CaGeSeO6 (P312) was studied in PBEsol, where its bulk modulus B equals 121 GPa.
KRbCo4Se4 (Cmmm) was studied in MACE-MPA-0 (machine-learned potential), where its bulk modulus B equals 34 GPa.
Within PBEsol, Ti4Fe5Al (P4/mmm) is found to have a bulk modulus B of 207 GPa.
Ag6Al (R-3) was studied in SevenNet-0 (machine-learned potential), where its bulk modulus B equals 92 GPa.